Calculated properties

[r2SCAN+SOC] orthorhombic Ca₅Sn₂Sb (Fmmm, no. 69), In-for-Sn substitution (InSn), 1 of 8 replaced: density of electronic states g(E) within roughly 0.4 eV on either side of the Fermi level = 0.358 states/eV per atom
[DFT-r2SCAN] tetragonal TiTaV₂Ge₂ (P4mm, no. 99), Sc-for-Ta substitution (Sc_{Ta}), 1 of 4 replaced: energy of substitution = -0.8 eV